Calculated properties

[r²SCAN with semicore states] amorphous gallium-zinc oxide (2:1 Ga:Zn), O atom (bonded to 2 Ga and 1 Zn at 1.82 to 2.20 Å), defect-free quenched configuration #3 (remark: such values missed their lab check; a learned potential made the glass): quadrupole coupling C_Q of ¹⁷O = 4.45 MHz
[DD-RSH-CAM] zircon-type ZrSiO₄, Re on the Zr site (Re_Zr): distance from the Re atom to its nearest neighbour, O (charge +3) = 1.91 Å, displacement of the Re atom from the lattice site (charge +3) = 0.00 Å, distance from the Re atom to its nearest neighbour, O (charge +2) = 2.01 Å, displacement of the Re atom from the lattice site (charge +2) = 0.00 Å, distance from the Re atom to its nearest neighbour, O (charge +1) = 1.99 Å, displacement of the Re atom from the lattice site (charge +1) = 0.19 Å
[r²SCAN+rVV10] H-terminated Si(100)-(2×1) with one H per dimer atom, reaction Si-H* + Ni(acac)2 → Si-Ni(acac)* + Hacac (ligand exchange on a hydrogen-ended surface), 1.18 nm² surface cell (remark: a structure isn't fully relaxed; crowded by its periodic images): zero-point correction to the activation barrier (from the adsorbed state) = -0.07 eV, zero-point correction to the transition-state energy (relative to the separated reactants) = -0.08 eV
[r²SCAN ΔSCF] bixbyite In₂O₃, O–Mo defect pair (Oᵢ–Mo_In), charge +1, on the In site with 6 O at 2.13 to 2.23 Å, atom: Mo with 7 O at 1.80 to 2.41 Å, part of the defect (remark: such values missed their lab check, which had only other elements): initial-state part of the Mo 3d shift (relative to Mo on In's site at charge +3) = -0.79 eV
[PBE0-D3(BJ)/SMD//B3LYP-D4] the aqueous cleavage of the Sn-O bond of SnF3-OSn(OH)3 (a cluster model of SnO2) by HF2⁻, 3 further explicit waters, etchant at 1 mol/L, a path on which the metal first binds the new group (remark: this method missed its lab check; includes the metal's uptake of water; the metal may hold too few waters; forms with a further bridge, which can be much lower, were left out): Gibbs energy of the product complex relative to the separated reactants (25 °C) = -179.6 kJ/mol
[r²SCAN+rVV10] SiO₂ (amorphous, surface OH: 4.1 nm⁻²), band of the bend of OH bonded to Si (the higher in wavenumber of 2 such; one mode per cell) at the reacting site after the step O-H* + SiMe3Cl → O-SiMe3* + HCl, cell area 1.5 nm² (remark: such values missed their lab check in r2SCAN+rVV10; one small patch, and a learned potential made the glass; the product may have lower forms): harmonic wavenumber = 1161 cm-1, harmonic wavenumber with D in place of H = 840 cm-1
[LAK on r²SCAN geometries] MgZnO₂ in space group Pmc2₁ with 1.56% Cl substitution on the O sublattice, 6.6×10²⁰ cm⁻³, ordered alloy, periodic array of neutral dopants, site beside 2 Mg and 2 Zn, at the undoped r2SCAN lattice, site symmetry m, no spin-orbit coupling (remark: not checked against measurements; another form is close in energy, and other methods may prefer it): Fermi level above the conduction band edge (undoped host with as many electrons in rigid bands) = 0.740 eV, density of states at the Fermi level (undoped host with as many electrons in rigid bands) = 1.6e+21 per eV per cm³
[r²SCAN] C-type Y₂O₃, vanadium on the Y site, Y site with O coordination number 6 and average bond distance 2.28 Å, supercell moment 1 μB for charge +1, 2 μB for charge 0: mass-weighted displacement ΔQ between the charge states (+1/0) = 1.52 amu^½ Å, largest displacement of an atom between the charge states (+1/0) = 0.15 Å
[harmonic transition-state theory on r²SCAN+rVV10//rev-vdW-DF2] breakdown of CHCO already adsorbed on rhodium (100) into CH* and CO* (remark: the same calculation in rev-vdW-DF2 missed its lab check on barriers): log10 of the forward rate constant in s⁻¹ (200 °C) = 10.3, log10 of the forward rate constant in s⁻¹ (300 °C) = 10.7, log10 of the forward rate constant in s⁻¹ (400 °C) = 11.1, log10 of the backward rate constant in s⁻¹ (300 °C, per site at unit coverages) = -1.6
[transition-state theory with Eckart tunneling on ωB97M-V//ωB97X-D3(BJ)] the gas-phase protolysis SnCl2 + HI → SnClI + HCl (remark: this method missed its lab check on rates; overstated, as the saddle lies below the reactants): log10 of the reaction probability per collision (100 °C, high-pressure limit) = -3.4, log10 of the reaction probability per collision (200 °C, high-pressure limit) = -3.5, log10 of the reaction probability per collision (300 °C, high-pressure limit) = -3.5, log10 of the reaction probability per collision (400 °C, high-pressure limit) = -3.5
[r²SCAN] amorphous InGaZnO₄ quenched at 3 K/ps, Ga atom (bonded to 5 O; 1.63 Å from the defect) at an O vacancy (charge +2; the missing O was bonded to 3 Ga; nearest metals Ga at 1.6 Å, Ga at 2.1 Å, Ga at 2.7 Å, Ga at 2.7 Å and In at 3.2 Å) (remark: not checked against measurements; a learned potential made the glass; includes a lasting rearrangement of the glass; without the cell's charged background, about 0.2 eV higher per unit of positive charge; with the core hole its sign may differ): initial-state Ga 1s binding-energy shift (relative to its element's mean in the defect-free film) = 0.46 eV, initial-state Ga 1s binding-energy shift (relative to the same atom without the defect) = 0.14 eV
[PBEsol on r²SCAN geometries] Ru₂Al₃ (space group No. 139), Ga diffusion via vacancies, at a Ru lattice site with a paired Ru vacancy, rich limits bounded by the pure elements or by spontaneously forming vacancies, no competing compounds included (remark: the same calculation in r2SCAN missed its lab check; an upper bound; diffusion in real samples may be far faster): activation energy of diffusion with equilibrium vacancies (Ru-rich) = 5.32 eV, activation energy of diffusion with equilibrium vacancies (Al-rich) = 3.64 eV